{"formula": "Mg2ZnO3", "sg": "P4/nmm", "xc": "HSE06", "calculated band gap E_g [eV]": 4.1}
{"formula": "InSr3O", "sg": "Pm-3m, cubic", "case": "at the lattice parameters of Ba3InO", "xc": "PBEsol", "calculated band gap E_g [eV]": 0.0}